Computed values

1. zinc-blende ZnS in F-43m, Ag on Zn's site, in its lowest form at each charge: r²SCAN (remark: one charge would lose its carrier to a band; not checked against measurements) charge-state transition level (+/0) referenced to the VBM -0.07 eV, pressure coefficient of the (+1/0) charge transition level with respect to the valence band edge -6 meV/GPa, shift per unit pressure of the (+1/0) trap depth measured from the conduction band edge, E_C − E_T 64 meV/GPa
2. amorphous Ga-Zn-O with Ga:Zn = 5:1, O atom (bonded to 3 Ga; 3.18 Å from the defect) at an O vacancy (charge 0; the missing O was bonded to 2 Ga and 1 Zn; nearest metals Ga at 1.6 Å, Ga at 1.7 Å, Zn at 2.6 Å, Ga at 3.0 Å and Ga at 3.3 Å): LAK on r²SCAN geometries (remark: such values missed their lab check; a learned potential made the glass) C_Q(¹⁷O) 4.00 MHz
3. amorphous Ga-Zn-O with Ga:Zn = 1:2, O atom (neighbours Zn at 1.93 Å (which has 4 O), Ga at 2.00 Å (5 O), Zn at 2.01 Å (4 O), Zn at 2.04 Å (5 O)), sample 5, generated by quenching, no defect introduced, smeared by 1 eV, energy axis anchored to the peak position measured for ZnO: r²SCAN with a full core hole (remark: such values missed their lab check; a learned potential made the glass) oxygen K-edge photoabsorption onset (defined by σ reaching 0.25 Mb) 532.01 eV, O K-edge absorption centroid position in the 528–548 eV window 538.87 eV, O K-edge XAS peak position (1st of 3 peaks) 535.0 eV, O K-edge absorption peak energy (2nd of 3 peaks) 538.4 eV, O K-edge absorption peak energy (3rd of 3 peaks) 541.0 eV
4. amorphous Al2O3 on amorphous InGa3Zn2O8, O atom (bonded to 3 Al at 1.75 to 1.97 Å; 5.6 Å into the amorphous Al2O3 from the interface) in a stack: HSE06 ΔSCF (remark: atoms' shifts narrowly missed their lab check; one small model of the interface) core-level shift (CLS) of O 1s from its mean binding energy at interior sites of the amorphous Al2O3 0.01 eV